Computed values

## V_O–2H complex near the a-HfO2/a-SiO2 interface in model 2, 0.3 Å from interface 1 on the amorphous HfO2 side
r2SCAN results
remark: one site in one model; includes a wider rearrangement of the stack; its depth differs with its charge; the same calculation in HSE06 missed its lab check
Et − Ev (+2/0), a-HfO2: 2.32 eV

## an O vacancy near the interface of amorphous HfO2 on amorphous Al2O3, 5.5 Å into the amorphous HfO2 from interface 1
HISS results
remark: one site in one model; a lower structure may be missing; the same calculation in HSE06 missed its lab check
Et − Ev (+2/0), a-HfO2: 5.04 eV

## Ga_As defect near the HfO2-on-GaAs(110) interface, depth 1.1 Å into GaAs from interface 1 (top GaAs(110)/HfO2 interface), bonded to 3 Ga and 1 Hf
HSE06 results
remark: one site in one model; one charge is only metastable; this method missed its lab check
Et − Ev (+1/0), a-HfO2: 3.27 eV
trap level (+1/0) below EC of a-HfO2: 2.28 eV